Computed values

cobalt diffusion along the (10-13)[1-210] symmetric tilt grain boundary in hexagonal close-packed ruthenium / RPBE (remark: the same calculation in r2SCAN missed its lab check) / migration barrier of the pair of substitutional Co and a vacancy on Ru sites (along [1-210]) 1.05 eV / migration barrier of the pair of substitutional Co and a vacancy on Ru sites (along [30-3-2]) 2.56 eV / migration barrier of the Co interstitial or interstitialcy (along [1-210]) 1.91 eV / migration barrier of the Co interstitial or interstitialcy (along [30-3-2]) 2.85 eV